the BaO$_2$(001) (I4/mmm)/SrTiO$_3$(100) (Pm$\bar{3}$m) interface was studied in r²SCAN+rVV10, where its interface separation energy equals 1.73 J/m², its minimum interfacial distance equals 2.02 Å and its interface dipole (ID) equals -0.764 eV. InP/Hg$_{0.25}$Cd$_{0.1875}$Mg$_{0.5625}$S$_{0.75}$Te$_{0.25}$, pseudomorphic on InP(110) was studied in HSE06 + SOC, where its valence band offset E$_v$(first layer) − E$_v$(second layer) equals 0.352 eV, its calculated bandgap of the first layer equals 1.38 eV and its calculated bandgap of the second layer equals 1.72 eV. the Au(111) (Fm$\bar{3}$m)/SrS(100) (Fm$\bar{3}$m) contact was studied in r²SCAN+rVV10 with HSE06 band edges (remark: this method failed a lab check: a barrier's change between two metals on one substrate), where its n-SBH equals 1.39 eV and its p-SBH equals 2.02 eV. the AlB$_2$(10$\bar{1}$2) (P6/mmm)/Sr$_3$P$_4$(010) (Fdd2) interface was studied in r²SCAN+rVV10, where its minimum interfacial distance equals 1.92 Å and its interface dipole (ID) equals 1.73 eV. F-43m ZnS(100) on P4/nmm SnO(001) was studied in r²SCAN+rVV10 with HSE06 band edges, where its valence band offset E$_v$(film) − E$_v$(substrate) equals -0.914 eV and its conduction band offset E$_c$(film) − E$_c$(substrate) equals 2.25 eV. P63/mmc Re(10-10) on Fm-3m TaN(100) was studied in r²SCAN+rVV10, where its interface separation energy equals 3.79 J/m², its minimum interfacial distance equals 2.14 Å and its CPD equals 1.81 eV. Within r²SCAN+rVV10, the SrSn(010) (Cmcm)/Er$_2$O$_2$Se(0001) (P$\bar{3}$m1) interface (remark: this method failed a lab check: work of separation) is found to have an interface separation energy of 0.646 J/m². Within r²SCAN+rVV10, the Ti$_2$InN(0001) (P6$_3$/mmc)/Au(111) (Fm$\bar{3}$m) interface is found to have an interface separation energy of 4.24 J/m², a minimum interfacial distance of 2.60 Å and a CPD of -0.408 eV. Within r²SCAN+rVV10, Cd(0001) on ZnO(10−10) (wurtzite structure) (remark: this method failed a lab check: a work of adhesion's change between two substrates) is found to have a work of interfacial separation per unit area of 0.960 J/m², an adhesion work (no more than twice the surface energy of the metal) of 0.919 J/m² and a contact angle (CA) of 0 °. the Hf$_5$Ge$_3$(10$\bar{1}$0) (P6$_3$/mcm)/WO$_3$(001) (P4/nmm) contact was studied in r²SCAN+rVV10 with HSE06 band edges (remark: this method failed a lab check: a barrier's change between two metals on one substrate), where its n-SBH equals -0.930 eV and its p-SBH equals 2.59 eV. Within r²SCAN with HSE06 band edges, the Re/Si(110) metal-semiconductor junction is found to have an n-SBH of 0.477 eV and a p-SBH of 0.642 eV. Experiment gives Re on Si a Schottky barrier for electrons of 0.75 eV (lightly doped n-type, diode saturation current). the YSi$_2$(10$\bar{1}$0) (P6/mmm)/Mg$_3$P$_2$(110) (Ia$\bar{3}$) contact, fit 2 was studied in r²SCAN+rVV10 with HSE06 band edges (remark: this method failed a lab check: a barrier's change between two metals on one substrate), where its n-SBH equals 0.300 eV and its p-SBH equals 1.93 eV. 1L-CdCl$_2$/1L-SnSb$_2$Te$_4$ was studied in r²SCAN+rVV10 with HSE06 band edges, where its conduction band offset E$_c$(top layer) − E$_c$(bottom layer) equals 0.872 eV. Within r²SCAN+rVV10 with HSE06 band edges, 1L-SrFI/1L-In2Se3-tet is found to have a conduction band offset E$_c$(top layer) − E$_c$(bottom layer) of 2.20 eV. Within HSE06 + SOC, In$_{0.0625}$Al$_{0.5}$Ga$_{0.4375}$As/AlAs, pseudomorphic on GaAs(001) is found to have a conduction band offset E$_c$(second layer) − E$_c$(first layer) of -0.252 eV, a valence band offset E$_v$(first layer) − E$_v$(second layer) of 0.322 eV, a calculated bandgap of the first layer of 1.90 eV and a calculated bandgap of the second layer of 1.97 eV. the As$_2$Te$_3$(001) (C2/m)/La$_2$GeI$_2$(0001) (R$\bar{3}$m) interface was studied in r²SCAN+rVV10, where its interface separation energy equals 0.220 J/m², its minimum interfacial distance equals 3.64 Å and its interface dipole (ID) equals -0.00761 eV.